compound	symmetry	theory	result
CuMnFeTe3	P21/m	r²SCAN+rVV10	n(Cu 3d) per atom summed over filled states 9.7; barycentre of the filled part of the Cu 3d band referenced to the Fermi energy -2.75 eV; n(Mn 3d) per atom summed over filled states 5.5; barycentre of the filled part of the Mn 3d band referenced to the Fermi energy -3.12 eV; n(Fe 3d) per atom summed over filled states 6.7; barycentre of the filled part of the Fe 3d band referenced to the Fermi energy -3.00 eV
La4Zn3O9	Pnma	r2SCAN	n(La 5d) per atom summed over filled states 1.2; barycentre of the filled part of the La 5d band referenced to the valence band edge Ev -3.96 eV; n(La 4f) per atom summed over filled states 0.2; barycentre of the filled part of the La 4f band referenced to the valence band edge Ev -3.06 eV; n(Zn 3d) per atom summed over filled states 9.9; barycentre of the filled part of the Zn 3d band referenced to the valence band edge Ev -5.89 eV
Sr2Au3ZnGe4	P-4m2	r2SCAN	n(Au 5d) per atom summed over filled states 9.6; barycentre of the filled part of the Au 5d band referenced to the Fermi energy -5.22 eV; n(Zn 3d) per atom summed over filled states 10; barycentre of the filled part of the Zn 3d band referenced to the Fermi energy -7.52 eV; n(Ge 4s) per atom summed over filled states 1.7; barycentre of the filled part of the Ge 4s band referenced to the Fermi energy -8.47 eV
La6Ag2Al	Immm	r2SCAN	n(Al 3p) per atom summed over filled states 2.1; barycentre of the filled part of the Al 3p band referenced to the Fermi energy -1.39 eV